Computed values

Calculations on LaPt2Si2 (I4/mmm) with MACE-MPA-0 (machine-learned potential) yield an average volume per atom of 18 A^3/atom.